DFT results

According to PBEsol, MgRh₅ [P-62m, hexagonal] (ε_biax = +1% in the (0001) plane) (remark: without LO-TO splitting) has a top zone-centre optical mode of 313 cm^-1.
At the MACE-MPA-0 (machine-learned potential) level, ZrGa₂ [P6/mmm, hexagonal] (+4.5% shear deformation between [0001] and [11-20]) (remark: without LO-TO splitting) shows a top zone-centre optical mode of 294 cm^-1.
According to PET-OMAD-S (machine-learned potential), Ti₄GaSn [P-6m2, hexagonal] (biaxially strained by -4.5% in the (11-20) plane, cell otherwise fixed) (remark: without LO-TO splitting) has a top zone-centre optical mode of 368 cm^-1.
According to r2SCAN, Rb₂PdSe₂ [Immm, orthorhombic] (remark: without LO-TO splitting) has a top zone-centre optical mode of 229 cm^-1.